Calculated properties

DFT-r2SCAN gives Sr3AuPO2 (space group P-1) (ISPIN = 1) a formation energy of -2.0 eV/atom.
DFT-r2SCAN gives CaZnSe2 (calcium zinc selenide) (space group Pnma) a magnetic moment of 0.0 μB/atom.
DFT-r2SCAN gives Sc3Ge (space group P63/mmc) a magnetic moment of 0.6 μB/atom.
r2SCAN+rVV10 gives Tm3Os intermetallic (space group Pnma) (remark: 4f moments left out) a magnetic moment of 0.0 μB/atom.
DFT-r2SCAN predicts that Rh4TcO8 (rhodium technetium oxide) (space group R-3m) has a bulk modulus of 93 GPa.
r2SCAN+rVV10 predicts that NiCoMnMo4B7N7SeS7Br3Cl3 (space group P-3) has a shear modulus of 31 GPa and a Young's modulus of 80 GPa.
DFT-r2SCAN gives Mn4OsIr2Ga intermetallic (space group I-4m2) a shear modulus of 60 GPa and a Young's modulus of 163 GPa.
DFT-r2SCAN gives MoMn4Fe3 intermetallic (space group R-3m) a largest atomic moment of 3.65 μB, a magnetisation of 0.00 T, a size of the spin polarisation at Fermi level of 0.00 % and a lead of parallel spins over the best other order of -116 meV per magnetic atom.